First-principles data

Formula; Symmetry; Case; Functional; Remark; Result
ScAg; -; (110) film, thickness: approx. 10 Å; RPBE; -; density of states within about 0.2 eV of the Fermi level 1.087 states/eV per atom
scheelite-type BiAsO4(001) slab; -; t_film = 8.9 Å; HSE06@PBE; -; calculated smallest direct gap 4.026 eV
Fe; -; (0001) film, about 10 Å thick; PBEsol; doubtful; "lattice constant a 2.429 Å; mean distance to the nearest neighbour 2.352 Å; height between the outermost atoms 7.644 Å"
HfZrO4; P21/m; (010) surface, 5.4 Å film; LDA; -; electron affinity 2.96 eV
W2S3Se; P3m1, #156; neutral vacant S site (VS) (site 1 of 3), periodic cell with 24 atoms; HSE06@PBE; -; "calculated widest gap near the Fermi level 0.779 eV; calculated gap between filled and empty levels 0.779 eV"
BP; -; sheet; PBEsol; -; mean in-plane Young's modulus of the sheet 135.5 N/m
ZrGe2Si3O12; P1, #1; -; MACE-MPA-0+D3(BJ) (machine-learned potential); -; volume 13.5 Å³/atom
Zr3Al; Pm-3m; (111) surface, 5.0 Å film; LDA; doubtful: it includes the strain energy of another functional's geometry; surface energy 1.90 J/m2